Within PET-MAD-S 1.6 (machine-learned potential), WS3 (P4/ncc) (remark: doubtful: it includes the strain energy of another functional's geometry) is found to have an energy relative to the P4/nmm structure of -149.2 meV/atom.